Simulation summary

ZnAgMg₂ (Fm3̄m), at a pressure of 8 GPa | DFT (PBEsol) | unit-cell edge length a: 6.326 Å | volumetric mass density: 5.821 g/cm^3 | avg. NN distance r_NN: 2.739 Å | mean distance d_avg of the 8 nearest atoms from the Zn site: 2.739 Å